Calculated properties

formula & space group & case & functional & remark & substitution energy [eV] \\
\hline
B2 ruthenium aluminide & - & substitutional titanium on the ruthenium site (Ti_Ru), 1 in 16 & r²SCAN & - & -0.07 \\
hexagonal Ba5Ga5Si & P-6m2 & substitutional antimony on the silicon site (Sb_Si), 1 in 4 & r²SCAN & doubtful & -2.27 \\
monoclinic BeGePAs & Cc & substitutional carbon on the phosphorus site (C_P), 1 in 8 & MACE-MPA-0+D3(BJ) (machine-learned potential) & - & 2.49 \\
monoclinic V2WMoSi8 & P2/m & substitutional titanium on the vanadium site (Ti_V) (site 2 of 2), 1 in 4 & BLYP & doubtful: it includes the strain energy of another functional's geometry & -0.07 \\